First-principles data

[HSE06 on r2SCAN geometries] amorphous InGaZnO4 of low density (5.53 g/cm³), O atom (bonded to 3 In and 1 Ga; 3.59 Å from the defect) at an O vacancy holding two H (charge +2; as one H on metal and a hydroxyl; the missing O was bonded to 3 In and 1 Ga; nearest metals Ga at 1.9 Å, In at 2.3 Å, In at 2.4 Å, In at 2.6 Å and In at 3.5 Å) (remark: such values missed their lab check; a learned potential made the glass; includes a lasting rearrangement of the glass): electric quadrupole coupling constant C_Q of the O-17 nucleus = -2.44 MHz
[LAK on r2SCAN geometries] GaN (P63mc) with Be on 1.39% of the Ga sites (6.1×10²⁰ cm⁻³), periodic array of neutral dopants, at the undoped r2SCAN lattice, no spin-orbit coupling (remark: the same calculation in HSE06 missed its lab check): optical band gap widening = 0.146 eV, m*h,opt = 1.52 mₑ, unscreened plasma frequency = 0.743 eV
[r²SCAN] ZnO (P63mc) with B on 6.25% of the Zn sites (2.6×10²¹ cm⁻³), periodic array of neutral dopants, at the undoped r2SCAN lattice, no spin-orbit coupling (remark: the same calculation in HSE06 missed its lab check; the Fermi level is uncertain): EF − E_VBM = 2.620 eV, optical band gap widening = 1.618 eV
[HSE] In3AlAs4 (space group P-43m, no. 215), fluorine at an interstitial site (F_i), an ordered alloy, with the pure elements as reservoirs (remark: a lower state may be missing; not checked against measurements): formation energy (EF = Eg/2) = -2.59 eV, stable charge state q at midgap EF = -1 e, formation energy in the +1 charge state with the Fermi level at the valence band maximum = -2.51 eV, formation energy in the -1 charge state with the Fermi level at the valence band maximum = -2.07 eV
[r²SCAN] one C atom replacing Si in the vicinity of the SiO2/4H-SiC(1-100) interface, 1.1 Å into the 4H-SiC from interface 1, at a site bonded to 3 C + 1 O, Fermi level at the VBM of 4H-SiC, against graphite and Si (remark: one site in one model; not checked against measurements): E_form(q = +1) = 5.22 eV, E_form(q = 0) = 4.83 eV, E_form(q = -1) = 7.83 eV, E_form(q = -2) = 10.81 eV
[CCSD(T)//ωB97X-D3(BJ)] gaseous MoCl(CO)3, name: tricarbonylchloromolybdenum (remark: not checked against measurements): VIE = 8.79 eV, adiabatic ionization energy (AIE) = 8.37 eV, electron affinity (vertical) = 3.14 eV, EA_adiab = 3.57 eV, VDE (anion) = 3.89 eV
[r2SCAN on r2SCAN+rVV10 geometries] bare, unpassivated (10-10) GaN, C atom (bonded to 2 C and N) of intact adsorbed aniline, coverage 1.01 per nm²: ground-state q_Bader(C) = 0.25 e
[r²SCAN] 4H-SiC (space group P63mc, no. 186), substitutional fluorine on the carbon site (F_C), 4H polytype, charge -1, on the C site with 4 Si at 1.88 to 1.90 Å, atom: C with 4 Si at 1.85 to 1.89 Å, 2.6 Å from the defect: C Bader charge q (ground state) = -2.79 e, Δq_Bader(C) relative to the pristine bulk = -0.06 e